Simulation summary

According to MACE-MPA-0 (machine-learned potential), the (100) surface of Sc3Zn7Ga2 (C2/m) (12.7 Å film) has a surface energy σ of 1.1 J m-2.